Measurements on SnO2 (P42/mnm) find an electron affinity of 4.8 eV.
Q: What does LDA give for the rutile SnO2(100) surface [P42/mnm, #136] (7.2 Å thick layer)?
A: The electron affinity is 6.71 eV.

Task: estimate the PBE result for the (110) surface of Ba2AgSb [Fm-3m] (14.8 Å film).
Answer: electron affinity 2.68 eV